Relaxed structures from a DFT study of the reaction BH3* → BH2* + H* on Mo(321) precovered with 3.0 (CH3)3CN per nm²

They can include metastable forms and reference structures, such as a clean host or a free molecule. Learned potentials proposed many of the starting structures, and made any amorphous part.

A slab (C20H45Mo99N5), relaxed in rev-vdW-DF2 with the first 45 atoms held:
169
Lattice="13.6343 0 0 -5.9991 12.2436 0 0 0 25" pbc="T T F"
Mo 0 0 6
Mo 2.363 1.36 6
Mo 4.727 2.721 6
Mo 7.09 4.081 6
Mo 9.453 5.442 6
Mo -1.818 6.802 6
Mo 0.545 8.162 6
Mo 2.909 9.523 6
Mo 5.272 10.883 6
Mo 9.271 0.291 6.841
Mo 11.635 1.652 6.841
Mo 0.364 3.012 6.841
Mo 2.727 4.373 6.841
Mo 5.09 5.733 6.841
Mo 7.453 7.093 6.841
Mo -3.818 8.454 6.841
Mo -1.454 9.814 6.841
Mo 0.909 11.175 6.841
Mo 4.908 0.583 7.683
Mo 7.272 1.943 7.683
Mo 9.635 3.304 7.683
Mo -1.636 4.664 7.683
Mo 0.727 6.025 7.683
Mo 3.09 7.385 7.683
Mo 5.454 8.745 7.683
Mo 7.817 10.106 7.683
Mo -3.454 11.466 7.683
Mo 0.545 0.875 8.525
Mo 2.909 2.235 8.525
Mo 5.272 3.595 8.525
Mo 7.635 4.956 8.525
Mo 9.998 6.316 8.525
Mo -1.272 7.677 8.525
Mo 1.091 9.037 8.525
Mo 3.454 10.397 8.525
Mo 5.817 11.758 8.525
Mo 9.817 1.166 9.366
Mo 12.18 2.526 9.366
Mo 0.909 3.887 9.366
Mo 3.272 5.247 9.366
Mo 5.636 6.608 9.366
Mo 7.999 7.968 9.366
Mo -3.272 9.328 9.366
Mo -0.909 10.689 9.366
Mo 1.454 12.049 9.366
Mo 3.092 0.109 10.213
Mo 5.456 1.474 10.218
Mo 7.801 2.837 10.203
Mo 10.18 4.19 10.216
Mo -1.083 5.555 10.219
Mo 1.286 6.924 10.232
Mo 3.648 8.274 10.216
Mo 5.997 9.629 10.236
Mo -5.276 11.001 10.214
Mo 3.485 3.138 11.042
Mo 8.219 5.849 11.037
Mo 12.376 0.416 11.086
Mo 1.119 1.773 11.067
Mo 5.837 4.492 11.069
Mo -3.074 7.205 11.067
Mo -0.688 8.591 11.067
Mo 1.67 9.943 11.075
Mo 4.025 11.291 11.096
Mo 10.344 2.072 11.831
Mo -2.732 10.215 11.848
Mo 8.024 0.715 11.906
Mo -0.921 3.414 11.909
Mo 1.456 4.756 11.903
Mo 3.822 6.152 11.912
Mo 6.208 7.488 11.89
Mo 8.56 8.846 11.915
Mo -0.374 11.599 11.913
Mo 3.662 0.983 12.75
Mo 6 2.374 12.773
Mo 8.403 3.72 12.758
Mo 10.755 5.069 12.754
Mo -0.537 6.444 12.765
Mo 1.847 7.764 12.787
Mo 6.642 10.482 12.785
Mo -4.678 11.878 12.769
Mo 4.206 9.18 12.858
Mo 1.628 2.597 13.445
Mo 12.856 1.239 13.467
Mo 3.969 3.954 13.54
Mo 6.419 5.343 13.451
Mo -2.493 8.093 13.459
Mo -0.177 9.434 13.461
Mo 2.092 10.815 13.548
Mo 4.532 12.13 13.529
Mo 8.735 6.708 13.564
Mo 8.539 1.569 14.22
Mo 4.424 6.823 14.243
Mo -4.425 9.672 14.241
Mo 6.166 0.187 14.333
Mo 10.866 2.847 14.316
Mo -0.386 4.227 14.329
Mo 1.862 5.535 14.274
Mo 6.675 8.27 14.295
Mo -2.206 11.057 14.345
N 3.863 10.431 14.571
N 3.648 5.205 15.309
N 8.486 7.969 15.299
N -1.559 3.517 15.769
N -1.017 11.752 15.79
H 6.194 10.141 15.904
H 2.859 8.361 16.006
H 5.351 8.484 16.001
C 4.018 10.21 16.035
H 5.289 3.136 16.134
H 10.479 6.215 16.134
H -2.607 7.916 16.168
H 1.904 9.814 16.335
H 2.804 2.887 16.435
H 6.074 4.71 16.386
C 5.367 9.558 16.358
C 2.873 9.328 16.539
H 3.047 12.093 16.543
H 4.826 12.19 16.453
H 8.123 5.628 16.645
C 3.916 4.738 16.695
C -3.258 7.172 16.67
C 8.919 7.648 16.683
C 5.281 4.043 16.761
C 3.984 11.557 16.774
H 12.588 1.166 16.942
C 2.822 3.753 17.116
H 1.836 4.239 17.063
H -4.227 9.731 17.113
H 10.21 2.136 17.172
H 0.361 2.231 17.152
C -1.557 3.271 17.216
C 8.041 6.535 17.264
H 6.984 6.843 17.283
H -1.87 9.681 17.325
H -0.094 9.729 17.309
C -1.045 11.694 17.256
H -3.224 11.837 17.301
H 4.668 6.677 17.355
H 5.538 9.496 17.445
H 3.614 1.152 17.456
H 6.169 1.249 17.481
C -0.668 2.043 17.491
H 10 3.877 17.5
C 8.803 8.914 17.547
H 1.096 11.968 17.538
H 0.006 4.747 17.582
C 3.893 5.947 17.641
H 2.914 6.449 17.604
H 2.961 9.145 17.622
H 7.761 9.258 17.606
C 3.647 0.095 17.749
C 10.641 3.004 17.698
H -2.883 7.048 17.698
C -0.994 10.224 17.703
C 6.155 0.208 17.84
H 5.526 3.759 17.798
H -1.64 5.364 17.811
H 4.046 11.41 17.864
C -0.993 4.492 17.959
H 2.98 3.398 18.147
H 8.349 6.289 18.293
H -0.65 1.808 18.568
H 9.166 8.729 18.57
H 4.086 5.632 18.679
H 3.568 0.028 18.846
H 10.62 2.793 18.779
H -0.984 10.152 18.803
H 6.112 0.219 18.941
H -0.918 4.286 19.038
